4H-Ge(0001) surface, 20.0 Å film, hydrogen-capped / DFT-PBE / slab thickness between the outermost non-H nuclei: 17.39 Å / d_min (non-H atoms only): 2.479 Å
Sn2SiGe3(010) surface in Cm, #8, 8.4 Å film, hydrogen-capped / DFT-PBEsol / slab thickness between the outermost non-H nuclei: 6.329 Å / d_min (non-H atoms only): 2.391 Å
SnSi3(11-20) surface in P3m1, #156, 6.0 Å film, hydrogen-capped / DFT-r2SCAN / slab thickness between the outermost non-H nuclei: 4.219 Å / d_min (non-H atoms only): 2.356 Å
SnGe(11-20) surface in P63mc, #186, 8.6 Å film, hydrogen-capped / DFT-PBEsol / slab thickness between the outermost non-H nuclei: 6.387 Å / d_min (non-H atoms only): 2.621 Å
C(110) surface in Fd-3m, #227, 8.8 Å film, hydrogen-capped / DFT-PBE / slab thickness between the outermost non-H nuclei: 7.525 Å / d_min (non-H atoms only): 1.525 Å
SnGe4Si(11-20) surface in P3m1, #156, 4.1 Å film, hydrogen-capped / DFT-PBEsol / slab thickness between the outermost non-H nuclei: 2.211 Å / d_min (non-H atoms only): 2.389 Å
SiGe in R-3m, (11-20) surface, 6.0 Å film, hydrogen-capped / DFT-PBE / slab thickness between the outermost non-H nuclei: 3.915 Å / d_min (non-H atoms only): 2.354 Å
SnSi5(010) surface in Imm2, #44, 11.9 Å film, hydrogen-capped / DFT-PBEsol / slab thickness between the outermost non-H nuclei: 10.12 Å / d_min (non-H atoms only): 2.343 Å
SiSn(0001) surface in P63/mmc, #194, 20.7 Å film, hydrogen-capped / DFT-PBEsol / slab thickness between the outermost non-H nuclei: 17.81 Å / d_min (non-H atoms only): 2.342 Å
2H-SiC(10-10) surface in P63mc, #186, 5.3 Å film, hydrogen-capped / DFT (LDA) / slab thickness between the outermost non-H nuclei: 3.483 Å / d_min (non-H atoms only): 1.859 Å
Si2GeSn in R3m, (11-20) surface, 6.2 Å film, hydrogen-capped / DFT-PBE / slab thickness between the outermost non-H nuclei: 4.339 Å / d_min (non-H atoms only): 2.379 Å
Si3GeSn2(11-20) surface in P3m1, #156, 6.3 Å film, hydrogen-capped / DFT-PBE / slab thickness between the outermost non-H nuclei: 4.271 Å / d_min (non-H atoms only): 2.351 Å
diamond cubic Si in Fd-3m, (111) surface, 9.5 Å film, hydrogen-capped / DFT-PBE / slab thickness between the outermost non-H nuclei: 7.037 Å / d_min (non-H atoms only): 2.358 Å
Ge2Si3(100) surface in C2/m, #12, 9.8 Å film, hydrogen-capped / DFT-PBEsol / slab thickness between the outermost non-H nuclei: 7.848 Å / d_min (non-H atoms only): 2.347 Å
gray tin (Sn), (110) slab, 14.1 Å film, hydrogen-capped / DFT-PBE / slab thickness between the outermost non-H nuclei: 11.63 Å / d_min (non-H atoms only): 2.852 Å
GeSi3(100) surface in Pmn21, #31, 3.9 Å film, hydrogen-capped / DFT-r2SCAN / slab thickness between the outermost non-H nuclei: 1.931 Å / d_min (non-H atoms only): 2.335 Å
Ge2Si(001) surface in Cmcm, #63, 16.4 Å film, hydrogen-capped / DFT-PBE / slab thickness between the outermost non-H nuclei: 13.92 Å / d_min (non-H atoms only): 2.381 Å
zinc blende SnC(110) surface, 8.9 Å film, hydrogen-capped / DFT-PBEsol / slab thickness between the outermost non-H nuclei: 7.097 Å / d_min (non-H atoms only): 2.155 Å
SnGe5(11-20) surface in P3m1, #156, 4.2 Å film, hydrogen-capped / DFT-PBE / slab thickness between the outermost non-H nuclei: 2.203 Å / d_min (non-H atoms only): 2.459 Å
SnSi7(010) surface in Cmm2, #35, 14.3 Å film, hydrogen-capped / DFT-PBEsol / slab thickness between the outermost non-H nuclei: 13.03 Å / d_min (non-H atoms only): 2.348 Å
GeSi5(100) surface in Imm2, #44, 5.8 Å film, hydrogen-capped / DFT-PBEsol / slab thickness between the outermost non-H nuclei: 3.875 Å / d_min (non-H atoms only): 2.343 Å
SiGe5(100) surface in I-4m2, #119, 6.0 Å film, hydrogen-capped / DFT-r2SCAN / slab thickness between the outermost non-H nuclei: 3.938 Å / d_min (non-H atoms only): 2.384 Å
Sn2Ge3(100) surface in C2/m, #12, 6.2 Å film, hydrogen-capped / DFT-PBE / slab thickness between the outermost non-H nuclei: 5.137 Å / d_min (non-H atoms only): 2.471 Å
SnGe3 in R3m, (11-20) surface, 8.3 Å film, hydrogen-capped / DFT-PBEsol / slab thickness between the outermost non-H nuclei: 6.418 Å / d_min (non-H atoms only): 2.447 Å
SnGeSi(100) surface in C2/m, #12, 6.2 Å film, hydrogen-capped / DFT-PBEsol / slab thickness between the outermost non-H nuclei: 4.054 Å / d_min (non-H atoms only): 2.386 Å
SnSiGe2(11-20) surface in P3m1, #156, 6.2 Å film, hydrogen-capped / DFT-PBEsol / slab thickness between the outermost non-H nuclei: 4.196 Å / d_min (non-H atoms only): 2.406 Å
Ge4Si(001) surface in C2/m, #12, 8.5 Å film, hydrogen-capped / DFT-PBEsol / slab thickness between the outermost non-H nuclei: 7.128 Å / d_min (non-H atoms only): 2.360 Å